Cr3Fe [Cmcm], -2.4% biaxial strain in the (001) plane / r2SCAN meta-GGA / maximum distance from Fe to its first-shell neighbors 2.829 angstrom / relative change in the (001) interplanar spacing -0.971 %